Within PBEsol, the complex formed by O at an interstitial site and the Nb vacancy in hexagonal niobium disilicide (P6$_2$22) (remark: not checked against measurements) is found to have an E$_f$ − E$_f$,min for O sites, Nb-rich limit bounded by zero native defect formation energy of 3.53 eV, an E$_f$ − E$_f$,min for O sites, Si-rich limit bounded by zero native defect formation energy of 0.00 eV and a formation energy relative to the most stable O site, at the midpoint of the chemical potential range of 1.06 eV.

The complex formed by O at an interstitial site and the Al vacancy in cubic ScAl (Pm$\bar{3}$m) was studied in r2SCAN (remark: not checked against measurements), where its E$_f$ − E$_f$,min for O sites, Sc-rich limit bounded by zero native defect formation energy equals 0.00 eV, its E$_f$ − E$_f$,min for O sites, Al-rich limit bounded by zero native defect formation energy equals 0.84 eV and its formation energy relative to the most stable O site, at the midpoint of the chemical potential range equals 0.37 eV.